compound, space group, method, plasma energy of the free electrons [eV]
Sr₂Au₃Bi, Fmmm, "r²SCAN, from the optical spectrum", 3.12